First-principles data

Crystal	System	Functional	Remark	Mean Bader charge ⟨q_Ge⟩ of its bonding partners before the recoil [e]
hydrogen-terminated Si0.5Ge0.5 (100)-(2×1) with singly capped dimer atoms, modified by adding 0.8 × 10¹⁴ cm⁻² of HF	recoil ejection of H from the surface, momentum imparted along the outward normal to the topmost atom, H, held to the surface by 1 H-Ge bond, 1.22 nm² surface cell at 0 K	DFT-r2SCAN	Bader's method divides the host's own bonds unreliably	0.24